First-principles data

We ran r2SCAN+U+rVV10 on La2CoSnO6 (lanthanum cobalt tin oxide) (space group No. 14) and found that its density is 7.04 g/cm³. We ran r2SCAN on Ca2SnPF3 (space group No. 59) and found that its density is 3.89 g/cm³, its energy above competing phases is 69 meV/atom, its cohesive energy is 4.79 eV/atom and its states at Fermi level is 0.12 per eV per atom.